Au2AgCu (Immm) by HSE (remark: without LO-TO splitting) -> top zone-centre optical mode 168 cm⁻¹